Computed values

| compound | symmetry | case | method | change in volume [%] |
|---|---|---|---|---|
| ordered Sc0.5In0.5N | R-3m | pressurized to 6 GPa | GGA-PBEsol | -2.836 |